Task: estimate the ωB97M-V/SMD//B3LYP-D4 with 12 explicit outer waters plus a DLPNO-CCSD(T) correction found without them result for the aqueous equilibrium HCO3⁻ ⇌ CO3²⁻ + H⁺ (ligand, in any protonation state: carbonate) (remark: the method's mean absolute error on like measurements is 1.0 log units).
Answer: pKa (25 °C) 12.0

Q: What does transition-state theory on r2SCAN+rVV10 (no better than guessing on published processes) give for the initial uptake of Co(CO)3(NO) with no inhibitor on bare Cu(111) versus methylated amorphous SiO2 (a model of SiOCH), with 2.8 Si-CH3 and 1.4 OH per nm² (precursor at 10 Pa) (remark: this method missed its lab check on sticking probabilities; first steps on ideal surfaces, not a film's selectivity; one patch of a glass that a learned potential made; the limits are for a further step that takes 1 s or no time; the slab may have a lower form; this approach missed its lab check on selectivity)?
A: The lower bound on log10 of the ratio of uptake rates, Cu(111) to SiOCH, at 350 °C is 11.0 and the upper end of the range of log10(rate on Cu(111) / rate on SiOCH) for uptake at 350 °C is 12.4.